DFT results

* triclinic ordered Cd0.8Hg0.2Se0.2Te0.8 (P1): PBEsol (remark: doubtful: the gap is so narrow that the bands may be inverted) me* 0.03 m_0
* orthorhombic AlInN6Sc4 (Cmmm): PBEsol (remark: doubtful) me* 0.24 m_0
* monoclinic silicon(IV) sulfide (P21/c): r2SCAN+D3(BJ) me* 0.57 m_0
* TaMoReSe6 (Cm): r2SCAN+rVV10 me* 0.93 m_0
* orthorhombic FNbO7SbTa (Amm2): r²SCAN me* 0.34 m_0
* trigonal ordered Hg0.25Zn0.75S0.25Te0.75 (P3m1): HSE12s me* 0.12 m_0
* MgSn4ZnO6 (Cm), sheet, 2 layers: r2SCAN+D3(BJ) me* 0.87 m_0
* monoclinic ordered In0.6Ga0.4P0.6Sb0.4 (Cm): HISS me* 0.08 m_0